Compound	Space group	System	Method	Result	expt.
La$_3$Sn$_7$	Cmmm	indium dopant on a tin site (site 2 of 4), 14.3% In doping	PBE	density of states within about 0.4 eV of the Fermi level 0.570 states/eV per atom	-
B19′ NiTi	-	silver dopant on a nickel site, doped with 12.5% silver and biaxially strained by -1.5% in the (010) plane	PBE	density of states within about 0.4 eV of the Fermi level 1.016 states/eV per atom	-
Nb$_2$SC MAX phase	-	neutral carbon vacancy, calculated in a cell of 32 atoms	PBEsol	density of states within about 0.4 eV of the Fermi level 0.422 states/eV per atom	-
Ti$_2$Zr$_3$Al	R32	neutral titanium vacancy, calculated in a cell of 24 atoms	PBEsol	density of states within about 0.4 eV of the Fermi level 1.291 states/eV per atom	-
CrMnSb$_2$	Pnnm	vanadium dopant on a manganese site, site fraction 1/8	r2SCAN	density of states within about 0.4 eV of the Fermi level 0.371 states/eV per atom; spin polarisation near the Fermi level 48.48 %; net spin moment of the cell 54.07 μB; largest spin moment on one atom 3.912 μB	-
Sr$_2$Pd$_3$Pt	R-3m	-	r2SCAN+rVV10	density of states within about 0.4 eV of the Fermi level 0.441 states/eV per atom	-
orthorhombic PtSi	Pnma	Ge substituting for Si, 25% Ge	PBEsol	density of states within about 0.4 eV of the Fermi level 0.246 states/eV per atom	-
L12 FeNi3	Pm-3m	-	PBEsol	density of states within about 0.4 eV of the Fermi level 0.868 states/eV per atom; spin polarisation near the Fermi level -57.78 %; largest spin moment on one atom 2.832 μB	ordered moment = 2.97 μB (Cu3Au type (L1_2), for Fe, 298 K, neutron diffraction and magnetization)
Pt$_6$ZnSn	P4/mmm	-	WC	density of states within about 0.4 eV of the Fermi level 0.643 states/eV per atom	-
FeCoPtNi	Pmmm	-	LDA	density of states within about 0.4 eV of the Fermi level 0.916 states/eV per atom; spin polarisation near the Fermi level -35.76 %; largest spin moment on one atom 2.855 μB	-
ordered Sr$_{0.5}$Ca$_{0.5}$	P4/mmm	neutral strontium vacancy, calculated in a cell of 32 atoms	r2SCAN	density of states within about 0.4 eV of the Fermi level 1.194 states/eV per atom	-
Hf$_2$Zr$_2$NbN$_5$	R3m	neutral nitrogen vacancy (next to 3 Hf and 3 Nb), calculated in a cell of 40 atoms	PBE	density of states within about 0.4 eV of the Fermi level 0.343 states/eV per atom	-